At the harmonic transition-state theory on RPBE//rev-vdW-DF2 level, SiFN(CH3)2* → N(CH3)2* + SiF* on Si-terminated TaSi2(10-12) shows a decadic logarithm of the forward rate coefficient in s⁻¹ at 200 °C of 10.3, a decadic logarithm of the forward rate coefficient in s⁻¹ at 300 °C of 10.8, a decadic logarithm of the forward rate coefficient in s⁻¹ at 400 °C of 11.2 and a base-10 logarithm of the per-site reverse rate constant in s⁻¹ at 300 °C and unit coverages of 9.4. According to PBE0-D3(BJ)//ωB97X-D3(BJ), the dissociative attachment of a free electron to CH2(SiH3)2 (gas phase, products SiH3CHSiH3⁻ and H) (parent molecule: 1,3-disilapropane) (remark: not checked against measurements) has a thermochemical threshold at 0 K of 2.33 eV. At the GGA-PBEsol level, the band of the Ge-Cl stretch of Cl bonded to Ge (one mode per cell) at the reacting site after the step SiH3Cl(g) → SiH3* + Cl* (at the two atoms of one dimer (bare Ge and bare Ge)) on otherwise H-covered Si(001)-2×1 (2.4 nm² cell) (remark: the product may have lower forms) shows a harmonic vibrational wavenumber ν̃ of 368 1/cm. At the B2GP-PLYP-D3(BJ)//ωB97X-D3(BJ) level, gaseous PtO(OH)⁺ (singlet, cation of: hydroxooxoplatinum) (remark: the triplet is spin-contaminated, so the true gap may differ much) shows an Eel(S = 1) − Eel(S = 0) of 1.54 eV. At the LAK level, Al5W (space group No. 182) (r2SCAN-optimized geometry) shows a ρ₀λ product along a (constant mean free path approximation) of 22.5 ×10⁻¹⁶ Ω m², a ρ₀λ product along c (constant mean free path approximation) of 28.7 ×10⁻¹⁶ Ω m² and a resistivity scaling figure of merit ρλ (constant-λ approximation, from orientation-averaged σ) of 24.2 ×10⁻¹⁶ Ω m². At the ωB97M-V//ωB97X-D3(BJ) level, the breakup of the free negative ion HfOI⁻ into HfO⁻ and I fragments (remark: not checked against measurements; includes a large, rough spin-orbit shift) shows a 0 K dissociation energy of 4.16 eV. At the PW6B95-D3(BJ)//ωB97X-D3(BJ) level, the product complex of the gas-phase reaction Zr(N(CH3)2)4 + SiH3NHSiH3 → Zr(N(SiH3)2)(N(CH3)2)3 + HN(CH3)2 (singlet; second reactant: a molecular model of an imide bridge; surface modeled: silicon nitride) (remark: not checked against measurements) shows an enthalpy change from the free reactants at 298 K of -104.0 kJ/mol. At the PBE0-D3(BJ)//ωB97X-D3(BJ) level, e + SnOCl2 → O + SnCl2+ + 2e (dissociative ionization, gas phase) (remark: not checked against measurements) shows a thermochemical threshold at 0 K of 12.02 eV. At the r2SCAN+rVV10 level, one F atom on free-standing monolayer 1H-MoS2 with O in place of one S of the upper face (permeation TS) shows a sheet deformation energy of 1.98 eV and a total magnetic moment μ_tot (spin contribution) of 1 μB. At the a collision-limit estimate on ωB97M(2)//PBE0-D3(BJ) level, the gas-phase reaction Mn(CF3)(CO)5 → Mn(CO)5 + CF3 (remark: not checked against measurements) shows a log₁₀ of the upper-bound high-pressure-limit rate coefficient in s⁻¹ at 200 °C of -9.0, a log₁₀ of the upper-bound high-pressure-limit rate coefficient in s⁻¹ at 300 °C of -4.2 and a log₁₀ of the upper-bound high-pressure-limit rate coefficient in s⁻¹ at 400 °C of -0.8. At the harmonic transition-state theory on r2SCAN+rVV10//rev-vdW-DF2 level, the reaction Ru(C2H5)Cp(CO)2* + O* → Ru(CH3CH)Cp(CO)2* + OH* on Ru(10-11) (remark: the same calculation in rev-vdW-DF2 missed its lab check on barriers) shows a common logarithm of the rate constant of the forward reaction in s⁻¹ per site, at 200 °C and unit coverages of -2.0, a common logarithm of the rate constant of the forward reaction in s⁻¹ per site, at 300 °C and unit coverages of 0.6, a common logarithm of the rate constant of the forward reaction in s⁻¹ per site, at 400 °C and unit coverages of 2.4 and a base-10 logarithm of the per-site reverse rate constant in s⁻¹ at 300 °C and unit coverages of -8.6. According to LDA, Hf0.5Zr0.5O2 in the monoclinic P21/c structure, Sn content 6.25% of cation sites, uncompensated oxygen-vacancy content 1.56% of oxygen sites (fully relaxed, single Hf15Zr15Sn2O63 SQS) (remark: not checked against measurements) has an energy relative to the polar orthorhombic Pca2_1 phase of -29.9 meV per formula unit. At the rev-vdW-DF2 level, the decomposition of chemisorbed or physisorbed CH2N to surface-bound HCN and H on Al/Ni-terminated NiAl(110) shows a C-H separation at the saddle point for the dissociating bond of 1.49 Å, a modulus of the imaginary harmonic frequency of the transition structure on a rigid slab of 763 1/cm, a transition-state net Bader charge of the adsorbate of -1.69 e and a ZPE(TS) − ZPE(reactant state) of -0.17 eV. According to LDA on r2SCAN geometries, the (111) nanotwin three interplanar spacings thick in GaAs (space group No. 216) (upper and lower faces combined) (remark: not checked against measurements) has a fault energy per unit area of 47.6 mJ/m². According to r2SCAN+rVV10, an Al atom (bonded to 3 O) of gaseous trimethoxoaluminium (Al(OMe)3) (isolated molecular species) has an internuclear distance of the aluminum-oxygen bond of 1.68 Å. According to rev-vdW-DF2, splitting of chemisorbed AlHBr into adsorbed AlBr and a hydrogen adatom on Al-terminated Al3Ti(110) (remark: this method missed its lab check) has a transition-state energy relative to the adsorbed reactant of 0.36 eV. According to ωB97M-V//ωB97X-D3(BJ), the gas-phase dissociation EtNH2⁺ → CH3CHNH2⁺ + H (parent molecule: ethylamine) (remark: not checked against measurements) has a 0 K dissociation energy of 0.75 eV. At the rev-vdW-DF2 level, SiH3SiH2* → SiH3* + SiH2* on Si-terminated Mo5Si3(110) shows a dTS(Si–Si) of the breaking bond of 3.86 Å, a modulus of the imaginary harmonic frequency of the transition structure on a rigid slab of 101 1/cm, a transition-state net Bader charge of the adsorbate of -0.40 e and a ZPE(TS) − ZPE(reactant state) of -0.03 eV. At the RPBE ΔSCF on r2SCAN+rVV10 geometries level, an N atom (in C6H18N3Sn; bonded to 2 C and Sn) of reacted Sn(NMe2)4 (split into C6H18N3Sn (on Ir) and C2H6N (on Ir)) on uncovered (111) face of iridium (adsorbed at a surface density of 0.98 × 10¹⁴ per cm²) (remark: its lab check passed, but had no case like this; other products may be lower; the hole is probably overscreened in this small cell; a charge-transfer final state, so the main line may lie higher) shows a N 1s core-electron binding energy (CEBE) from EF on a scale anchored to one measured line of 398.05 eV. According to LAK with a full core hole on r2SCAN geometries, an O atom (neighbours In at 2.05 Å (which has 6 O), In at 2.12 Å (5 O), In at 2.13 Å (6 O)) in amorphous InGaZnO4 (a-InGaZnO4) (pristine, quenched model 6, 1 eV broadening, energies calibrated against the measured ZnO peak) (remark: not checked against measurements; a learned potential made the glass) has an O K-edge XAS peak cross-section (1st of 4 peaks) of 1.06 Mb, a σ_abs at O K-edge peak 2 of 4 of 0.58 Mb, an O K-edge absorption cross section at the 3rd of 4 peaks of 0.72 Mb and an O K-edge XAS peak cross-section (peak 4 of 4) of 0.42 Mb. According to ωB97M-V/C-PCM//B3LYP-D4, Y–O bond cleavage in the yttrium silicate cluster model Y(OH)2(H2O)–OSi(OH)3 by HF with H3O⁺ in aqueous solution (pathway with the new ligand coordinating to the metal first, 3 additional explicit waters, preformed etchant complex at 1 mol/L) (remark: this method missed its lab check; in ωB97M-V/SMD it lies below a neighboring minimum, so is no barrier from that side; includes the metal's uptake of water; the metal may hold too few waters; forms with a further bridge, which can be much lower, were left out) has a free energy at 25 °C of the second activated complex (2 hydrogen transfers) relative to the sum of the individual reactant free energies of -195.1 kJ/mol and a relative Gibbs energy of TS3 (Y-O scission, 25 °C, separated reactants = 0) of -178.9 kJ/mol. According to optB86b-vdW on r2SCAN geometries, Ru diffusing by the vacancy mechanism in CoSi2 (space group No. 225) (substitutional on the Co site, paired with V_Co) (remark: the same calculation in r2SCAN missed its lab check; an upper bound) has a diffusion activation energy at constant vacancy concentration of 2.02 eV. According to r2SCAN+rVV10, polar orthorhombic (Pca21) HfO2 with Y on 12.5% of the cation sites, Ti on 6.25% of the cation sites and compensating vacancies on 3.12% of the O sites (stress-free, one quasi-random Hf26Y4Ti2O62 cell) (remark: not checked against measurements; the polar phase is strongly distorted) has an ε∞ (mean) of 4.70. According to transition-state theory on r2SCAN+rVV10, the reaction OH* + toluidine → C7H8N* + H2O (toluidine = p-toluidine) on amorphous SiO2 with 4.1 OH per 100 Å² of surface (1.45 nm² supercell, gas pressure 10 Pa) (remark: this method missed its lab check on sticking probabilities; one patch of a glass that a learned potential made; the slab has a lower form) has a log10 of the net turnover frequency in s⁻¹ at 150 °C, neglecting competing reactions of -8.8, a log10 of the net turnover frequency in s⁻¹ at 250 °C, neglecting competing reactions of -7.6, a log10 of the net turnover frequency in s⁻¹ at 350 °C, neglecting competing reactions of -6.7 and a log10 of the net turnover frequency in s⁻¹ at 450 °C, neglecting competing reactions of -6.1.